First-principles data

With r²SCAN, we obtain for LaTiAg6 in Pm a net moment of 0.00 μB per atom.
With r²SCAN, we obtain for orthorhombic CuNiF7 in Imma a net moment of 0.00 μB per atom.